First-principles data

r²SCAN+U shifted to the HSE06 gap gives Y4CoCr3O12 (No. 2) an onset of direct absorption at 1 per μm of 3.49 eV, a calculated onset above band gap of 0.33 eV, an onset of direct absorption at 10 per μm of 3.74 eV, a direct absorption at 589 nm of 0.00 per μm and an efficiency of an ideal solar cell 0.5 μm thick by direct absorption of 1.4 %.

r²SCAN+U shifted to the HSE06 gap gives Ra2MnPaO6 (No. 139) an onset of direct absorption at 1 per μm of 3.35 eV, a calculated onset above band gap of 0.27 eV, an onset of direct absorption at 10 per μm of 4.21 eV, a direct absorption at 589 nm of 0.00 per μm and an efficiency of an ideal solar cell 0.5 μm thick by direct absorption of 1.5 %.

r²SCAN+rVV10 shifted to the HSE06 gap gives RbGdZnS3 (No. 63) an onset of direct absorption at 1 per μm of 3.76 eV, a calculated onset above band gap of 0.15 eV, an onset of direct absorption at 10 per μm of 4.02 eV, a direct absorption at 589 nm of 0.00 per μm and an efficiency of an ideal solar cell 0.5 μm thick by direct absorption of 0.4 %.

r²SCAN shifted to the HSE06 gap predicts that aluminum niobate (No. 12) has an onset of direct absorption at 1 per μm of 5.01 eV, a calculated onset above band gap of 0.49 eV, an onset of direct absorption at 10 per μm of 5.64 eV, a direct absorption at 589 nm of 0.00 per μm and an efficiency of an ideal solar cell 0.5 μm thick by direct absorption of 0.0 %.